When P6/mmm NdGa2(0001) on P-3m1 Ge2As2Te5(0001) is calculated with r²SCAN+rVV10 with HSE06 band edges (remark: this method failed a lab check: a barrier's change between two metals on one substrate; 4f levels left out), the φ_Bn is -0.167 eV and the φ_Bp is 0.618 eV.

We ran r²SCAN+rVV10 on cubic LaPb3(100) on top of cubic TiN(100) and found that its interface separation energy is 1.16 J/m^2, its d_min (film–substrate) is 2.73 Å and its contact potential difference Φ(LaPb3) − Φ(TiN) is 0.527 eV.

We ran r²SCAN+rVV10 with HSE06 band edges on orthorhombic Ta3N5(001) grown on cubic InAs(110) and found that its valence band offset ΔE_v (positive if lower in InAs) is -1.02 eV and its conduction band offset ΔE_c (positive if lower in InAs) is 0.926 eV.

We ran r²SCAN+rVV10 on the Rh(111)/baddeleyite-structured HfO2(−111) interface and found that its interface distance d_int is 1.79 Å.

We ran r²SCAN+rVV10 on the Td-WTe2–MoS2 monolayer interface and found that its work of separation without relaxation is 0.273 J/m^2, its vertical distance between the monolayer and the surface is 3.42 Å, its work function Φ of the contact is 4.55 eV and its change in E_vac after adding the 2D layer is 0.149 eV.

When the Bi(0001)–PtSe2 monolayer interface is calculated with r²SCAN+rVV10 with HSE06 band edges (remark: this method failed a lab check: a barrier's change between two contacts, against spectra), the φ_Bn is 0.401 eV and the φ_Bp is 1.34 eV.

When cubic NbN(100) on top of cubic Rb2O(100) is calculated with r²SCAN+rVV10 with HSE06 band edges (remark: this method failed a lab check: a barrier's change between two metals on one substrate), the φ_Bn is 2.10 eV and the φ_Bp is 0.649 eV.

We ran r²SCAN+rVV10 with HSE06 band edges on tetragonal ZrO2(001) grown on rhombohedral BaTiF6(10-10) and found that its valence band offset ΔE_v (positive if lower in BaTiF6) is 2.04 eV and its conduction band offset ΔE_c (positive if lower in BaTiF6) is 1.10 eV.

We ran r²SCAN with hybrid band edges on the amorphous SiO1.71N0.19/4H-SiC interface (remark: a learned potential made the glass) and found that its valence band offset (barrier for holes) is 2.27 eV.

When rhombohedral Bi2Te3(0001) on top of SiC(110) [F-43m] is calculated with r²SCAN+rVV10, the interface separation energy is 0.519 J/m^2, the d_min (film–substrate) is 2.17 Å and the interface dipole potential step ΔV is -0.747 eV.

When cubic BaSe(100) on top of rhombohedral RbLuO2(10-11) is calculated with r²SCAN+rVV10, the interface separation energy is 0.310 J/m^2, the d_min (film–substrate) is 2.69 Å and the interface dipole potential step ΔV is 2.58 eV.

We ran r²SCAN+rVV10 on orthorhombic PtSi(011) on top of cubic InTe(100) and found that its interface separation energy is 1.04 J/m^2, its d_min (film–substrate) is 2.57 Å and its contact potential difference Φ(PtSi) − Φ(InTe) is 0.585 eV.